DFT results

Calculations on Mg5Zn2O7(100) surface (space group C2/m, no. 12) (thickness t = 9.4 Å) with DFT-PBEsol yield a surface energy σ of 1.3 J m-2.

With r2SCAN+rVV10, we obtain for Sn3PbTe4 (space group Pm-3m, no. 221) a Debye temperature from elastic constants of 217.7 K.

With PBE0@PBE, we obtain for ordered K0.25Na0.75H (space group Pm-3m, no. 221) a calculated band gap of 4.7 eV.

With DFT-PBE, we obtain for a neutral tantalum monovacancy in HfTa2Mo2C5 (space group C2/m, no. 12) (supercell of 30 atoms) a mean radial shift ⟨Δr⟩ of the defect's first neighbours (negative if inward) of 0.041 angstrom and a largest host-atom relaxation distance of 0.158 angstrom.

With DFT-r2SCAN, we obtain for TiW (space group Pm-3m, no. 221) a density of electronic states g(E) within roughly 0.4 eV on either side of the Fermi level of 1.437 states/eV per atom.

With SevenNet-l3i5 (machine-learned potential), we obtain for CoZnTe2 (space group P-3m1, no. 164) a bulk modulus of 66 GPa.

Calculations on ordered Cd0.4Zn0.6S0.8Se0.2 (space group R3m, no. 160) with DFT (LDA) yield a harmonic average of the effective mass of holes over crystal directions of 0.315 m_e.

With DFT (LDA), we obtain for YSn3 (space group Pm-3m, no. 221) a cell volume per atom of 24 Å³/atom.

Calculations on a two-dimensional structure of CdCl2-type CoCl2 (space group R-3m, no. 166) (layer count 1) with DFT-PBE yield an electron affinity of 5.8 eV.

With DFT-PBEsol, we obtain for Mn2Fe3(001) surface (space group C2/m, no. 12) (thickness t = 4.4 Å) a density of electronic states g(E) within roughly 0.2 eV on either side of the Fermi level of 1.284 states/eV per atom, a spin polarization near the Fermi level of 7.77 % and a maximum local spin moment of 3.178 Bohr magnetons.

With DFT (LDA), we obtain for C49 ZrSi2(001) surface (thickness t = 3.7 Å) a density of electronic states g(E) within roughly 0.2 eV on either side of the Fermi level of 0.578 states/eV per atom.

Calculations on SrMgSe2(110) surface (space group P4/mmm, no. 123) (thickness t = 5.9 Å) with HSE06@PBE yield a calculated minimum vertical band gap of 2.342 eV.

Calculations on a neutral C interstitial in Al2Cu (space group P-3m1) (27-atom cell, Cu-rich) with LAK (remark: doubtful: it includes the strain energy of another functional's geometry) yield a formation enthalpy of 1.9 eV.

Calculations on a neutral Ti vacancy in TiTaNb2N4 (space group P3m1) (under +1.5% of biaxial strain in the (0001) plane, 32-atom cell) with DFT-PBE (remark: doubtful: the average over energy may be far from the value at the Fermi level itself, and can even change the other way) yield a density of electronic states g(E) within roughly 0.4 eV on either side of the Fermi level of 0.279 states/eV per atom.

With mBJ, we obtain for arsenic at the sulfur position (site 3 of 4) in Zn3Al2S6 (space group R3, no. 146) (substituted fraction x = 1/18) a total spin moment per cell of 1 Bohr magnetons and a maximum local spin moment of 0.412 Bohr magnetons.

With PBE+D3(BJ), we obtain for HfSeTe (space group P2/m, no. 10) a cell volume per atom of 27 Å³/atom.

Calculations on ordered In0.6Al0.4P0.8Sb0.2(010) surface (space group Cm, no. 8) (thickness t = 6.2 Å) with DFT-PBEsol yield an IP of 5.3 eV.

Calculations on the (010) surface of Ge2Sb2Te5 (space group Cm) (6.0 Å film) with DFT-PBE yield an IP of 4.4 eV.

With PET-OMAD-S+D3(BJ) (machine-learned potential), we obtain for the (11-20) surface of In2PSb (space group P3m1) (6.7 Å film) a surface energy σ of 0.7 J m-2.

With PBEsol+D3(BJ), we obtain for ordered Cd0.5Zn0.5O(11-20) surface (space group P3m1, no. 156) (thickness t = 5.2 Å) (remark: doubtful: it includes the strain energy of another functional's geometry) a surface energy σ of 1.0 J m-2.

Calculations on a neutral silicon monovacancy in wurtzite Si0.5Ge0.5 (in the germanium-rich limit, using a cell of 36 atoms) with DFT-r2SCAN yield a formation enthalpy of 2.9 eV.

Calculations on Cs2ClI (space group R-3m) with PBE0@PBE yield a calculated minimum vertical band gap of 5.963 eV.

With DFT-r2SCAN, we obtain for HfWO4 (space group P-1, no. 2) a density of electronic states g(E) within roughly 0.4 eV on either side of the Fermi level of 0.457 states/eV per atom.

With HSE03, we obtain for a sheet of SnSe2 a calculated largest Eg near the Fermi energy of 1.257 eV and a calculated HOMO-LUMO gap of 1.257 eV.